Computed values

| compound | symmetry | functional | energy of formation [eV/atom] | lab value |
|---|---|---|---|---|
| Ti2AuN | P63/mmc | r2SCAN | -1.23 | - |
| MgHf2CoNi2Sb3 | I-4m2 | r2SCAN | -0.66 | - |
| Sr7Bi2F10 | I4/mmm | r2SCAN | -3.58 | - |
| tetragonal Ba6SrNi2O9 | I4mm | r2SCAN+U | -2.47 | - |
| monoclinic La6Ni6P16S | Cm | r2SCAN | -1.04 | - |
| monoclinic HfTiNb4S18 | Pm | vdW-DF-cx | -0.99 | - |
| orthorhombic Al2O3 | Pnnm | r2SCAN | -3.23 | Al2O3 (phase not stated): formation enthalpy -398 kcal/mol (298 K) |
| monoclinic Ga2TeSeCl2 | P2_1 | r2SCAN | -0.94 | - |